Computed values

Task: estimate the DFT-r2SCAN result for Al2VO4(011) surface (Imma, #74) (remark: may be polar).
Answer: surface energy γ 1.80 J/m²

Task: estimate the r²SCAN+rVV10 result for Co2Ni(01-11) surface (P-3m1, #164).
Answer: surface energy γ 2.61 J/m²

Q: What does r²SCAN+U give for K2Cu3Ni2F15(01-18) surface (R-3m, #166)?
A: The surface energy γ is 0.60 J/m².

Task: estimate the DFT-r2SCAN result for Zn2Ti3O8(0001) surface (P3, #143) (remark: perhaps lowered by a distortion).
Answer: surface energy γ 0.87 J/m²

Task: estimate the DFT-r2SCAN result for double perovskite Ca2ScOsO6(10-1) surface.
Answer: surface energy γ 1.57 J/m²

Q: What does DFT-r2SCAN give for LaMnCuGe2(104) surface (I-4m2, #119)?
A: The surface energy γ is 1.07 J/m².

Q: What does DFT-r2SCAN give for Li2NiRh5B2(110) surface (P4/mbm, #127)?
A: The surface energy γ is 1.74 J/m².

Q: What does DFT-r2SCAN give for Bi2Fe4O9(010) surface (Pbam, #55)?
A: The surface energy γ is 0.81 J/m².

Task: estimate the r²SCAN+rVV10 result for Cd5InSb2As3(021) surface (Cc, #9) (remark: perhaps lowered by a distortion).
Answer: surface energy γ 0.63 J/m²

Task: estimate the DFT-r2SCAN result for ScMo2Re2C4(01-13) surface (P-3m1, #164).
Answer: surface energy γ 2.69 J/m²

Q: What does DFT-r2SCAN give for MnIr4Ge(0001) surface (P-3m1, #164)?
A: The surface energy γ is 1.02 J/m².

Task: estimate the DFT-r2SCAN result for TaNb4Fe4P4(210) surface (I4/m, #87).
Answer: surface energy γ 2.29 J/m²

Q: What does DFT-r2SCAN give for U2ZnGa3(11-20) surface (P6_3/mmc, #194)?
A: The surface energy γ is 1.26 J/m².

Q: What does DFT-r2SCAN give for Li2Ca2NdYF12(10-10) surface (P3, #143)?
A: The surface energy γ is 0.70 J/m².

Q: What does DFT-r2SCAN give for NbPO5(10-2) surface (C2/c, #15)?
A: The surface energy γ is 0.55 J/m².

Task: estimate the DFT-r2SCAN result for MoCo(11-2) surface (P2_1/m, #11).
Answer: surface energy γ 2.58 J/m²